| formula | case | theory | remark | result |
|---|---|---|---|---|
| BHN(C(CH3)(NCH3))(CH3)* + H* formation from BH2N(C(CH3)(NCH3))(CH3)* on a (10-11)-oriented Ru surface | - | rev-vdW-DF2 | this method missed its lab check; a lower, chelated state may have been missed | activation barrier from the adsorbed reactant 0.17 eV |
| breakdown of CHCHCCO already adsorbed on iridium (100) into CHCHC* and CO* | - | r²SCAN+rVV10//rev-vdW-DF2 | the same calculation in rev-vdW-DF2 missed its lab check | activation barrier from the adsorbed reactant 0.41 eV |
| MoF5* → MoF4* + F* on Mo(110) precovered with 14.3 Al/nm² | 1.12 nm² cell | RPBE//rev-vdW-DF2 | an adsorbed state may be short-lived; it may split as it lands; the top lies below the separated reactants or products | activation barrier from the adsorbed reactant -0.02 eV |
| reaction Rh(EtCp)(cod)* → Rh(EtCp)* + cod* on Rh(111) precovered with 5.7 NH per nm² | 1.57 nm² cell, cod: 1,5-cyclooctadiene | rev-vdW-DF2 | this method missed its lab check on clean surfaces' barriers; the barrier may be too high, as the path starts above the reactants' lowest state; DFT didn't follow the whole path | activation barrier from the adsorbed reactant 2.66 eV; energy of the transition state relative to the gas-phase reactant 1.66 eV |